{"compound": "OH⁻-mediated Si–N bond breaking in the Si(NH2)3-NH2 cluster model of silicon nitride in water", "system": "1 M etchant, 4 more waters treated explicitly, associative channel", "method": "PBE0-D3(BJ)/SMD//B3LYP-D4", "remark": "this method missed its lab check; ωB97M-V's Si-N barriers are far below those from measured etch rates", "Gibbs free energy barrier at 25 °C (largest rise from the reactants or any preceding minimum) [kJ mol⁻¹]": 62.7, "log10 of the pseudo-first-order Eyring rate constant per bond in s⁻¹ at 25 °C and 1 mol/L etchant": 1.8}
{"compound": "aqueous-phase scission of the silicon–oxygen bond in SiF3-OSiH3 (a molecular model for SiO2) by the HF2⁻ ion", "system": "1 M etchant, 4 more waters treated explicitly, associative channel", "method": "LC-ωPBE-D3(BJ)/SMD//B3LYP-D4", "remark": "this method missed its lab check", "Gibbs energy of activation at 25 °C taken as the largest increase from the reactants or any preceding minimum on or off the reaction path [kJ mol⁻¹]": 31.3, "log10 of the pseudo-first-order Eyring rate constant per bond in s⁻¹ at 25 °C and 1 mol/L etchant": 7.3}
{"compound": "attack of the HO2⁻ anion on the Si-N bond of the silicon nitride model cluster Si(NH2)2(OH)-NH2 in aqueous solution, cleaving it with the O-O bond of the anion preserved", "system": "1 M etchant, 3 more waters treated explicitly, associative channel", "method": "r2SCAN-D4/SMD//B3LYP-D4", "remark": "this method missed its lab check; ωB97M-V's Si-N barriers are far below those from measured etch rates", "Gibbs free energy barrier at 25 °C (largest rise from the reactants or any preceding minimum) [kJ mol⁻¹]": 39.2, "log10 of the pseudo-first-order Eyring rate constant per bond in s⁻¹ at 25 °C and 1 mol/L etchant": 5.9}
{"compound": "the aqueous cleavage of the Sn-O bond of Sn(OH)3-OZn(OH)(H2O)2 (a cluster model of an oxide of In, Ga, Zn or Sn, such as IGZO or ITO) by H2O2 (keeping its O-O bond)", "system": "3 further explicit waters, etchant at 1 mol/L, an alternative to the lowest path found, a path on which the metal first binds the new group", "method": "LC-ωPBE-D3(BJ)/SMD//B3LYP-D4", "remark": "this method missed its lab check; the metal has fewer neighbors than in many solids, so may react far more easily than its film; the metal may hold too few waters; ωB97M-V's barriers on metals are below measured ones; forms with a further bridge, which can be much lower, were left out", "Gibbs free energy barrier at 25 °C (largest rise from the reactants or any preceding minimum) [kJ mol⁻¹]": 53.1}
{"compound": "aqueous oxidation of the Si-H bond of Si(GeH3)3-H (a SiGe cluster model) by peracetic acid with HF", "system": "3 extra explicit H2O, preassociated etchant at 1 mol/L, concerted oxidation", "method": "r2SCAN-D4/SMD//B3LYP-D4", "remark": "this method missed its lab check; another saddle is lower in this method", "Gibbs free energy barrier at 25 °C (largest rise from the reactants or any preceding minimum) [kJ mol⁻¹]": 87.0, "lg(k/s⁻¹) per bond from Eyring theory at 25 °C and c(preassociated etchant) = 1 mol/L": -2.5}
{"compound": "splitting of AlF2(H2O)-OAl(OH)2(H2O) (Al2O3 model cluster) at the Al–O bond by H2O2 (its O–O bond remaining unbroken) under aqueous conditions", "system": "1 M etchant, 3 more waters treated explicitly, bond from the metal to the incoming group forms first", "method": "PBE0-D3(BJ)/SMD//B3LYP-D4", "remark": "this method missed its lab check; the metal has fewer neighbors than in many solids, so may react far more easily than its film; the metal may hold too few waters; ωB97M-V's barriers on metals are below measured ones; forms with a further bridge, which can be much lower, were left out", "Gibbs free energy barrier at 25 °C (largest rise from the reactants or any preceding minimum) [kJ mol⁻¹]": 62.3, "log10 of the pseudo-first-order Eyring rate constant per bond in s⁻¹ at 25 °C and 1 mol/L etchant": 1.9}
{"compound": "aqueous Si-Si bond oxidation by H2O2 with added NH3 in the SiH(SiH3)F-SiH3 cluster used to model silicon", "system": "3 extra explicit H2O, preassociated etchant at 1 mol/L, multistep oxidation", "method": "PBE0-D3(BJ)/SMD//B3LYP-D4", "remark": "this method missed its lab check", "Gibbs free energy barrier at 25 °C (largest rise from the reactants or any preceding minimum) [kJ mol⁻¹]": 36.9, "lg(k/s⁻¹) per bond from Eyring theory at 25 °C and c(preassociated etchant) = 1 mol/L": 6.3}
{"compound": "cleavage of the Sc–O bond by HCl in water for the Sc(OH)F(H2O)-OSc(OH)2(H2O) cluster model of Sc2O3", "system": "extra explicit H2O: 3, etchant: 1 M and pre-associated, path: alternative to the lowest found, first step: metal binds the incoming group", "method": "PBE0-D3(BJ)/SMD//B3LYP-D4", "remark": "this method missed its lab check; the metal has fewer neighbors than in many solids, so may react far more easily than its film; the metal may hold too few waters; ωB97M-V's barriers on metals are below measured ones; forms with a further bridge, which can be much lower, were left out", "Gibbs free energy barrier at 25 °C (largest rise from the reactants or any preceding minimum) [kJ mol⁻¹]": 49.3}